r²SCAN gives a Li substitutional on Al in sapphire (Al2O3) (net spin 0 μB at charge 0 and 1 μB at charge -1) (remark: the spin is unsure; less sure for a partly filled level) a mass-weighted displacement ΔQ between the charge states (0/-1) of 4.93 amu^½ Å and a largest displacement of an atom between the charge states (0/-1) of 0.84 Å.
HSE gives interstitial O near the interface of amorphous HfO2 on amorphous InGaZnO4 (3.2 Å into the amorphous HfO2 from interface 2, bonded to 1 Hf + 1 O at charge +2, bonded to 1 Ga + 2 In + 1 Zn at charge -2) (remark: one site in one model; the defect moves or rebonds away from this site; not converged with the cell's size; its depth differs with its charge; this method missed its lab check; includes rebonding) a mass-weighted displacement ΔQ between the charge states (0/-2) of 29.2 amu^½ Å.
HISS gives Bi on Si's site next to interstitial Si in diamond cubic Si (space group Fd-3m) (net spin 0 μB at charge +1 and 1 μB at charge 0, in a metastable form at charge +1) (remark: it has rearranged away from the named sites) a mass-weighted displacement ΔQ between the charge states (+1/0) of 1.51 amu^½ Å and a largest displacement of an atom between the charge states (+1/0) of 0.09 Å.
HSE gives a complex of a Cd substitutional on Ga and the Ga vacancy in hexagonal GaN (net spin 1 μB at charge +1 and 0 μB at charge 0) (remark: the same atoms are lower as another defect) a mass-weighted displacement ΔQ between the charge states (+1/0) of 1.91 amu^½ Å and a largest displacement of an atom between the charge states (+1/0) of 0.14 Å.
DD-r²SCAN gives F on O's site next to a vacancy of In in bixbyite In2O3 (space group Ia-3) (on the In site with 6 O neighbours at a mean 2.19 Å, net spin 1 μB at charge -1 and 0 μB at charge -2) (remark: one charge is never the lowest (negative U)) a mass-weighted displacement ΔQ between the charge states (-1/-2) of 3.30 amu^½ Å and a largest displacement of an atom between the charge states (-1/-2) of 0.18 Å.
r²SCAN gives a Sb substitutional on La in hexagonal La2O3 (net spin 0 μB at charge 0 and 1 μB at charge -1) (remark: one charge is never the lowest (negative U)) a mass-weighted displacement ΔQ between the charge states (0/-1) of 6.82 amu^½ Å and a largest displacement of an atom between the charge states (0/-1) of 0.54 Å.
HSE gives the Zr vacancy in zircon-type ZrSiO4 (net spin 0 μB at charge 0 and 1 μB at charge -1, in a metastable form at charge -1) (remark: one charge is never the lowest (negative U)) a mass-weighted displacement ΔQ between the charge states (0/-1) of 4.77 amu^½ Å and a largest displacement of an atom between the charge states (0/-1) of 0.59 Å.
HISS predicts that a Co substitutional on Sn in rutile SnO2 (space group P42/mnm, tetragonal) (net spin 2 μB at charge +1 and 1 μB at charge 0) (remark: the spin is unsure) has a mass-weighted displacement ΔQ between the charge states (+1/0) of 3.10 amu^½ Å and a largest displacement of an atom between the charge states (+1/0) of 0.17 Å.
r²SCAN predicts that a complex of an Al substitutional on Si and a H interstitial defect in alpha-quartz SiO2 (net spin 0 μB at charge 0 and 1 μB at charge -1) (remark: one charge is never the lowest (negative U)) has a mass-weighted displacement ΔQ between the charge states (0/-1) of 3.71 amu^½ Å and a largest displacement of an atom between the charge states (0/-1) of 1.42 Å.
HSE gives interstitial hydrogen near the interfaces of a ZrO2/SiO2 bilayer dielectric on Si(001) (0.4 Å into the amorphous ZrO2 from interface 2, the first interface of SiO2 with ZrO2, bonded to 1 O at charge +1, bonded to 2 Zr at charge -1) (remark: one site in one model; one charge is only metastable; includes a wider rearrangement of the stack; the H stays a proton, with its electrons on the stack's own atoms; this method missed its lab check; includes rebonding) a mass-weighted displacement ΔQ between the charge states (+1/0) of 11.8 amu^½ Å.
HSE gives interstitial H near the interface of SiO2 on Si0.5Ge0.5(001) strained to Si (0.6 Å into the amorphous SiO2 from interface 1, bonded to 2 Si at charge +1, bonded to 1 Si at charge -1) (remark: one site in one model; a metastable level; its rebonding leaves an atom further out short of a bond; this method missed its lab check; includes rebonding) a mass-weighted displacement ΔQ between the charge states (+1/0) of 6.4 amu^½ Å.
r²SCAN predicts that a C substitutional on S in tungstenite (WS2) (space group P63/mmc, hexagonal) (net spin 1 μB at charge -1 and 0 μB at charge -2) (remark: one charge would lose its carrier to a band; an unsure charge correction) has a mass-weighted displacement ΔQ between the charge states (-1/-2) of 1.31 amu^½ Å and a largest displacement of an atom between the charge states (-1/-2) of 0.05 Å.
HISS predicts that a B substitutional on Be in wurtzite BeO (space group P63mc, hexagonal) (net spin 1 μB at charge -2 and 0 μB at charge -3, in a metastable form at charge -3) (remark: it has rearranged away from the named sites; one charge is never the lowest (negative U)) has a mass-weighted displacement ΔQ between the charge states (-2/-3) of 2.17 amu^½ Å and a largest displacement of an atom between the charge states (-2/-3) of 0.29 Å.
HSE gives an As-on-Ga antisite defect in CuAu-I ordered In0.5Ga0.5As (net spin 0 μB at charge +2 and 1 μB at charge +1) a mass-weighted displacement ΔQ between the charge states (+2/+1) of 2.12 amu^½ Å and a largest displacement of an atom between the charge states (+2/+1) of 0.10 Å.
DD-r²SCAN gives a complex of a Ti substitutional on Si and the N vacancy in β-Si3N4 (on the N site with 3 Si neighbours at a mean 1.73 Å, net spin 1 μB at charge 0 and 0 μB at charge -1) a mass-weighted displacement ΔQ between the charge states (0/-1) of 1.75 amu^½ Å and a largest displacement of an atom between the charge states (0/-1) of 0.17 Å.
HSE gives Al-on-Si substitution near the SiO2/polar Al0.25Ga0.75N interfaces (5.7 Å into the amorphous SiO2 from interface 2, the N face, (000-1), of Al0.25Ga0.75N against SiO2, at a site bonded to 4 O) (remark: one site in one model; a metastable level; this method missed its lab check; includes rebonding) a mass-weighted displacement ΔQ between the charge states (+1/0) of 11.9 amu^½ Å.